With PBEsol, we obtain for orthorhombic Ru<sub>3</sub>PtPdNi<sub>7</sub> [Fmmm, no. 69] a density of states within about 0.4 eV of the Fermi level of 1.723 states/eV per atom.
Calculations on rhombohedral TiNb<sub>2</sub>Ru<sub>4</sub>Al [R-3m, no. 166] with WC (remark: doubtful: it includes the strain energy of another functional's geometry) yield a formation energy of -0.56 eV per atom.
With LDA (VWN), we obtain for ZrMoS4 [C2/m] a density of states within about 0.2 eV of the Fermi level of 0.639 states/eV per atom.
With SevenNet-0 (machine-learned potential), we obtain for tetragonal Ca<sub>2</sub>Ta<sub>2</sub>Ni<sub>11</sub>Pd [I4/mmm, no. 139] a formation energy of -0.15 eV per atom.